{"compound": "cubic CdLi2Tl", "space_group": "F-43m", "method": "r²SCAN", "average volume per atom [Å^3/atom]": 20}
{"compound": "Ba2AgAu4Sb3", "space_group": "P-4m2", "method": "HSE", "remark": "doubtful: it includes the strain energy of another functional's geometry", "ΔHf [eV per atom]": -0.6}